Calculated properties

According to r2SCAN+rVV10//rev-vdW-DF2, *RhF6 → *RhF5 + *F on Rh(111) predosed with boron to 23.8 atoms nm⁻² (surface cell area 1.01 nm²) (remark: the same calculation in rev-vdW-DF2 missed its lab check on clean surfaces' barriers; the layer has a lower arrangement that the search missed; the surface itself rearranges; counts from the reactant's rearranged layer; the slab's lower magnetic state isn't used; it binds differently on the clean surface) has a change in apparent activation energy relative to the clean surface, both measured from the gas phase of -3.00 eV.
At the RPBE//rev-vdW-DF2 level, the reaction CoCp2* → Co(Cp)* + (Cp)* on Co/Si-terminated CoSi(100) precovered with 14.1 Si per nm² (surface cell area 1.56 nm²) (remark: the clean surface's value is doubtful; DFT didn't follow the whole path; it binds differently on the clean surface) shows a change in apparent activation energy relative to the clean surface, both measured from the gas phase of 0.15 eV.
At the rev-vdW-DF2 level, the HCHO* → CH2* + O* step on an Ru(0001) slab with 1.9 chd per nm² already adsorbed (1.59 nm² cell, chd: 1,3-cyclohexadiene) (remark: this method missed its lab check on clean surfaces' barriers; the clean surface's cell may differ in width) shows a change in apparent activation energy relative to the clean surface, both measured from the gas phase of 0.00 eV.
At the rev-vdW-DF2 level, the reaction AlH3(N(CH3)3)* → AlH3* + N(CH3)3* on Al-terminated θ-CuAl2(001) precovered with 1.1 hfac per nm² (1.83 nm² cell, hfac: hexafluoroacetylacetonate) (remark: this method missed its lab check on clean surfaces' barriers; the saddle has no imaginary mode on a rigid slab; the clean surface's cell may differ in width) shows a change in apparent activation energy relative to the clean surface, both measured from the gas phase of 0.06 eV.
According to RPBE//rev-vdW-DF2, the step 1,3-cyclohexadiene* → cyclo[CH2CHCHCHCHCH]* + H* on Ir(111) bearing a precoverage of 6.8 Cl atoms per nm² (1.03 nm² cell, chd: 1,3-cyclohexadiene) (remark: the barrier may be too high, as the path starts above the reactants' lowest state; the layer rearranges into a higher form than its reference, and a lower one may exist) has a change in apparent activation energy relative to the clean surface, both measured from the gas phase of 2.05 eV.
According to rev-vdW-DF2, the reaction SiH3Cl* → SiH3* + Cl* on Ru/Si-terminated CsCl-type RuSi(110) precovered with 12.3 F per nm² (0.97 nm² cell) (remark: this method missed its lab check on clean surfaces' barriers; the layer has a lower arrangement that the search missed; the barrier may be far too high, as the path may not begin at the reactant's lowest pose; the surface itself rearranges; counts from the reactant's rearranged layer; the top may be too high, as its layer is in a higher form than the reactant's; may include a further rebuilding of the surface; only an estimate, as no saddle converged; it binds differently on the clean surface) has a change in apparent activation energy relative to the clean surface, both measured from the gas phase of 1.76 eV.
At the optB88-vdW//rev-vdW-DF2 level, the reaction Co(tmeda)Cl2* → Co(CH3N(CH2)CH2CH2N(CH3)CH3)Cl2* + H* on Si-terminated CoSi2(111) precovered with 6.1 I per nm² (1.49 nm² cell, tmeda: tetramethylethylenediamine) (remark: the same calculation in rev-vdW-DF2 missed its lab check on clean surfaces' barriers; the layer rearranges into a higher form than its reference, and a lower one may exist; the search may have missed a lower arrangement of the layer; the barrier may be too low, as DFT didn't follow the whole path; the clean surface was searched harder than the layer; it binds differently on the clean surface) shows a change in apparent activation energy relative to the clean surface, both measured from the gas phase of 1.75 eV.
At the r2SCAN+rVV10//rev-vdW-DF2 level, AlH(CH3)2* → Al(CH3)2* + H* on the Al-terminated Al3Ti(110) surface with 3.6 N(CH3)2/nm² preadsorbed (surface cell area 1.4 nm²) (remark: the same calculation in rev-vdW-DF2 missed its lab check on clean surfaces' barriers; the layer rearranges into a higher form than its reference, and a lower one may exist; only an estimate, as no saddle converged; it binds differently on the clean surface; the top lies below the separated reactants or products) shows a change in apparent activation energy relative to the clean surface, both measured from the gas phase of -0.07 eV.
According to rev-vdW-DF2, the reaction Si3H8* → SiH3SiH2SiH2* + H* on Si-terminated tetragonal WSi2(112) precovered with 14.5 F per nm² (1.24 nm² cell) (remark: this method missed its lab check on clean surfaces' barriers; the layer has a lower arrangement that the search missed; the surface itself rearranges; counts from the reactant's rearranged layer; the top may be too high, as its layer is in a higher form than the reactant's; may include a further rebuilding of the surface; it binds differently on the clean surface) has a change in apparent activation energy relative to the clean surface, both measured from the gas phase of 1.56 eV.
At the optB88-vdW//rev-vdW-DF2 level, the reaction SiH2I2* → SiHI2* + H* on Si-terminated MnP-type RhSi(011) (axes b < a < c) precovered with 4.4 PF3 per nm² (surface cell area 1.58 nm²) (remark: the same calculation in rev-vdW-DF2 missed its lab check on clean surfaces' barriers; it binds differently on the clean surface; the clean surface's value is doubtful) shows a change in apparent activation energy relative to the clean surface, both measured from the gas phase of 1.13 eV.
At the optB88-vdW//rev-vdW-DF2 level, the reaction MoO2(acac)2* → MoO(acac)2* + O* on Mo(110) precovered with 9.1 NH per nm² (1.75 nm² cell, acac: acetylacetonate) (remark: the same calculation in rev-vdW-DF2 missed its lab check on clean surfaces' barriers; the layer has a lower arrangement that the search missed; the barrier may be too high, as the path starts above the reactants' lowest state; the layer rearranges into a higher form than its reference, and a lower one may exist; it binds differently on the clean surface) shows a change in apparent activation energy relative to the clean surface, both measured from the gas phase of 3.34 eV.
According to r2SCAN+rVV10//rev-vdW-DF2, the reaction Si3H8* → SiH3SiH2SiH2* + H* on Si-terminated C54-TiSi2(111) precovered with 3.9 (Cp) per nm² (1.82 nm² cell) (remark: the same calculation in rev-vdW-DF2 missed its lab check on clean surfaces' barriers; the layer has a lower arrangement that the search missed; the barrier may be too high, as the path starts above the reactants' lowest state; the barrier may be too low, as DFT didn't follow the whole path; it binds differently on the clean surface; the clean surface's cell may differ in width) has a change in apparent activation energy relative to the clean surface, both measured from the gas phase of 2.01 eV.
According to r2SCAN+rVV10//rev-vdW-DF2, the reaction Ni(CH2CHCH2)2* → Ni(CH2CHCH2)* + CH2CHCH2* on Ni-terminated δ-Ni2Si(100) (axes b < a < c) precovered with 6.7 CH3 per nm² (surface cell area 1.05 nm²) (remark: the same calculation in rev-vdW-DF2 missed its lab check on clean surfaces' barriers; the layer rearranges into a higher form than its reference, and a lower one may exist; DFT didn't follow the whole path; it binds differently on the clean surface) has a change in apparent activation energy relative to the clean surface, both measured from the gas phase of 3.92 eV.
According to RPBE//rev-vdW-DF2, the reaction Al(CH3)2Cl* → Al(CH3)Cl* + CH3* on Al-terminated Al3Ta(110) precovered with 15.1 F per nm² (1.4 nm² cell) (remark: the layer has a lower arrangement that the search missed; the saddle has no imaginary mode on a rigid slab; the surface itself rearranges; counts from the reactant's rearranged layer; the search may have missed a lower arrangement of the layer; may include a further rebuilding of the surface; it binds differently on the clean surface; the clean surface's value is doubtful) has a change in apparent activation energy relative to the clean surface, both measured from the gas phase of 1.56 eV.
At the r2SCAN+rVV10//rev-vdW-DF2 level, the elementary step SiHCl3* → SiHCl2* + Cl* on the Si termination of NbSi2(10-12) at 11.7 nm⁻² F precoverage (surface cell area 1.53 nm²) (remark: the same calculation in rev-vdW-DF2 missed its lab check on clean surfaces' barriers; the layer has a lower arrangement that the search missed; the barrier may be too high, as the path starts above the reactants' lowest state; the surface itself rearranges; counts from the reactant's rearranged layer; the top may be too high, as its layer is in a higher form than the reactant's; may include a further rebuilding of the surface; the clean surface's value is doubtful) shows a change in apparent activation energy relative to the clean surface, both measured from the gas phase of 1.67 eV.
According to RPBE//rev-vdW-DF2, the reaction Al(CH3)2Cl* → Al(CH3)2* + Cl* on Al-terminated RuAl(100) precovered with 2.5 (EtCp) per nm² (1.61 nm² cell) (remark: the saddle has no imaginary mode on a rigid slab; the layer rearranges into a higher form than its reference, and a lower one may exist; the search may have missed a lower arrangement of the layer; the clean surface's cell may differ in width; it binds differently on the clean surface; the top lies below the separated reactants or products) has a change in apparent activation energy relative to the clean surface, both measured from the gas phase of 1.34 eV.